SCAN+rVV10 predicts that Au2SnTe3 (space group Cmc21) (remark: doubtful: the cells may differ in a second way, such as a distortion that only some of them made, so their differences needn't come from the stated change) has a mean atomic volume of 31.1 Å3/atom.